Computed values

BaRuSbO6 (space group P312, no. 149), at 600 K by r2SCAN => frequency below which heat is carried (50%) 66 cm-1, frequency below which heat is carried (90%) 266 cm-1
Cu3VO4 (space group I-42m, no. 121) by r2SCAN (remark: has imaginary modes; without LO-TO splitting) => top optical phonon 694 cm⁻¹